| Compound | System | Method | Remark | Result |
|---|---|---|---|---|
| CH3CH2I(ads) → CH2CH2I(ads) + H(ads) on Me-amd-precovered (2.5 nm⁻²) Rh(111) | 1.57 nm² cell, Me-amd: N,N'-dimethylacetamidinate | optB88-vdW//rev-vdW-DF2 | the same calculation in rev-vdW-DF2 missed its lab check on clean surfaces' barriers; a reactant or product has no intact minimum | energy barrier for the surface reaction from the adsorbed initial state 0.99 eV; apparent activation energy relative to the gas-phase reactant -0.11 eV |
| CF3C(O)2CHC(CF3)O decomposition (CF3C(O)2CHC(CF3)O* → hfac* + O*) on Ir(100) | hfac: hexafluoroacetylacetonate | rev-vdW-DF2 | this method missed its lab check | energy barrier for the surface reaction from the adsorbed initial state 0.30 eV |
| dissociation of adsorbed (CH3)2NNH2 into adsorbed CH3N(CH2)NH2 and H on Mo(110) with 1.7 preadsorbed ethylbenzene molecules per nm² | 1.75 nm² cell, PhEt: ethylbenzene | rev-vdW-DF2 | this method missed its lab check on clean surfaces' barriers; the search may have missed a lower arrangement of the layer | energy barrier for the surface reaction from the adsorbed initial state 0.34 eV |